TiNbSi4 (F222) by PET-OMat-S (machine-learned potential) => G$_{H}$ 116.1 GPa, E$_{Hill}$ 279.3 GPa, Voigt-Reuss-Hill Poisson ratio ν$_{VRH}$ 0.203
BiSbSe$_{3}$ (R3m) by SevenNet-l3i5+D3(BJ) (machine-learned potential) => G$_{H}$ 17.72 GPa, E$_{Hill}$ 46.11 GPa, elastic modulus C$_{11}$ 73.64 GPa, elastic modulus C$_{12}$ 30.25 GPa, elastic modulus C$_{13}$ 28.48 GPa, elastic modulus C$_{33}$ 41.72 GPa
Ta3Nb2WC6 (P-62m) by PET-OMat-S (machine-learned potential) => G$_{H}$ 137.5 GPa, E$_{Hill}$ 356.1 GPa, ω$_{max}$(Γ) of the simulation cell 663.9 cm⁻¹, formation energy referenced to the P$\bar{6}$m2 phases of TaNbC$_{2}$ and TaWC$_{2}$ 3.578 meV per atom, Voigt-Reuss-Hill Poisson ratio ν$_{VRH}$ 0.295, speed of sound (longitudinal, polycrystalline) 6.310 km s⁻¹
InSc2GaAl2N6 (Cm) by PET-OMat-S+D3(BJ) (machine-learned potential) => G$_{H}$ 60.82 GPa, E$_{Hill}$ 161.7 GPa, ω$_{max}$(Γ) of the simulation cell 753.9 cm⁻¹, formation energy referenced to the Cm phases of InGa$_{3}$Al$_{2}$N$_{6}$ and InSc$_{3}$Al$_{2}$N$_{6}$ 22.74 meV per atom, Voigt-Reuss-Hill Poisson ratio ν$_{VRH}$ 0.329, speed of sound (longitudinal, polycrystalline) 7.270 km s⁻¹